When neutral interstitial Li in cubic SrF$_2$ (supercell of 24 atoms) is calculated with LDA, the calculated widest band gap in the vicinity of the Fermi level is 6.242 eV and the calculated ε(lowest unoccupied) − ε(highest occupied) is 0.000 eV.
When Cd$_5$STe$_4$ (Cm) is calculated with HSE06, the calculated widest band gap in the vicinity of the Fermi level is 1.160 eV and the calculated ε(lowest unoccupied) − ε(highest occupied) is 1.160 eV.